First-principles data

Y2AcAg3O6 (space group P63/mcm) / r2SCAN / calculated density 6.35 g/cc / cohesive energy 5.52 eV per atom
orthorhombic KCrOsO6 (space group #74) / r²SCAN+rVV10 / calculated density 5.18 g/cc / cohesive energy 4.97 eV per atom / D(EF) 0.423 per eV per atom
monoclinic Cs3LaF6 (space group #14) / r2SCAN / calculated density 4.25 g/cc / energy above the convex hull of competing phases 24 meV per atom / cohesive energy 4.64 eV per atom
orthorhombic Sr2CdAs2 (space group #36) / r2SCAN / calculated density 5.01 g/cc / energy above the convex hull of competing phases -77 meV per atom / cohesive energy 3.23 eV per atom
tetragonal CdF2 (space group #136) / r2SCAN / calculated density 5.46 g/cc / cohesive energy 3.39 eV per atom; vs experimental value: CdF2 (Fm-3m): density = 6.382 g/cm³ (293 K), cohesive energy = 3.32 eV per atom (heats of formation)
monoclinic V3O5 (space group #9) / r²SCAN+U / calculated density 4.82 g/cc; vs experimental value: V3O5 (P2/c): density = 4.73 g/cm³
rhombohedral MnNpF6 (space group #148) / r²SCAN+U / calculated density 4.86 g/cc
trigonal Li3Mn2Cr3Se8 (space group #164) / r²SCAN+rVV10 / calculated density 5.20 g/cc / energy above the convex hull of competing phases 26 meV per atom / cohesive energy 3.84 eV per atom
tetragonal Mn3CuN (space group #123) / r2SCAN / calculated density 6.62 g/cc / cohesive energy 3.97 eV per atom / D(EF) 0.40 per eV per atom
CaLa2Se4 (space group I-42d) / r²SCAN+rVV10 / calculated density 5.75 g/cc / energy above the convex hull of competing phases 6 meV per atom / cohesive energy 5.41 eV per atom
NbNiOs2 (space group P4/mmm) / r2SCAN / calculated density 15.79 g/cc / cohesive energy 6.99 eV per atom / D(EF) 0.724 per eV per atom
LiBeBN2 (space group Cmme) / r²SCAN+rVV10 / calculated density 1.85 g/cc / energy above the convex hull of competing phases 93 meV per atom / cohesive energy 5.38 eV per atom
rhombohedral Ba2La2MnW2O12 (space group #166) / r²SCAN+U / calculated density 7.49 g/cc / energy above the convex hull of competing phases 41 meV per atom
tetragonal UAu2Bi7 (space group #129) / r2SCAN / calculated density 11.47 g/cc / energy above the convex hull of competing phases 80 meV per atom / cohesive energy 2.89 eV per atom / D(EF) 0.33 per eV per atom
tetragonal CaWO4 (space group #141) / r2SCAN / calculated density 5.30 g/cc / energy above the convex hull of competing phases 55 meV per atom / cohesive energy 6.39 eV per atom; vs experimental value: CaWO4 (scheelite, I41/a): density = 6.062 g/cm³
hexagonal Na3ScO3 (space group #193) / r2SCAN / calculated density 2.65 g/cc / energy above the convex hull of competing phases 122 meV per atom / cohesive energy 4.49 eV per atom
tetragonal FeSnF5 (space group #79) / r²SCAN+U / calculated density 4.10 g/cc / energy above the convex hull of competing phases 140 meV per atom
C3HS5Br (space group P1) / r²SCAN+D4 / calculated density 2.41 g/cc / energy above the convex hull of competing phases 223 meV per atom
monoclinic CaSnGeO5 (space group #15) / r2SCAN / calculated density 5.03 g/cc / energy above the convex hull of competing phases -16 meV per atom / cohesive energy 5.23 eV per atom
FrFeCoAs2 (space group P4/nmm) / PBE / calculated density 7.06 g/cc / D(EF) 0.47 per eV per atom
MnCoB2 (space group P21/m) / r2SCAN / calculated density 7.01 g/cc / energy above the convex hull of competing phases 70 meV per atom / cohesive energy 5.39 eV per atom / D(EF) 0.38 per eV per atom
rhombohedral RbCrO2 (space group #166) / r²SCAN+U / calculated density 5.40 g/cc
O3-NaVO2 / r²SCAN+rVV10 / calculated density 4.32 g/cc / cohesive energy 5.38 eV per atom
Li7Zr2Tl3 (space group I4/mmm) / r2SCAN / calculated density 6.67 g/cc / energy above the convex hull of competing phases 121 meV per atom / cohesive energy 2.51 eV per atom / D(EF) 0.25 per eV per atom
trigonal Li3Mg3As2P (space group #156) / r2SCAN / calculated density 2.67 g/cc / energy above the convex hull of competing phases 3 meV per atom / cohesive energy 3.00 eV per atom
gamma'-MoC (space group #194) / r2SCAN / calculated density 8.75 g/cc / energy above the convex hull of competing phases 28 meV per atom / cohesive energy 6.75 eV per atom / D(EF) 0.32 per eV per atom; vs experimental value: MoC (phase not stated): density = 8.88 g/cm³ (X-ray)
hexagonal BaCoO3 / r²SCAN+U / calculated density 6.13 g/cc / energy above the convex hull of competing phases -39 meV per atom; vs experimental value: density = 6.1 g/cm³ (BaNiO3 type)
triclinic Ti2N2BrF (space group #2) / r²SCAN+rVV10 / calculated density 3.70 g/cc / cohesive energy 5.70 eV per atom
orthorhombic UFeB4 (space group #55) / r2SCAN / calculated density 9.75 g/cc / energy above the convex hull of competing phases -10 meV per atom / cohesive energy 6.31 eV per atom / D(EF) 0.52 per eV per atom
KBeF3 (space group P212121) / PBE / calculated density 2.22 g/cc / energy above the convex hull of competing phases -12 meV per atom / cohesive energy 4.76 eV per atom
monoclinic Co2PdNb4Se12 (space group #12) / r²SCAN+rVV10 / calculated density 6.32 g/cc / energy above the convex hull of competing phases -11 meV per atom / cohesive energy 4.69 eV per atom / D(EF) 0.10 per eV per atom
cubic Mg3CoO4 (space group #221) / r²SCAN+U / calculated density 4.33 g/cc / energy above the convex hull of competing phases -2 meV per atom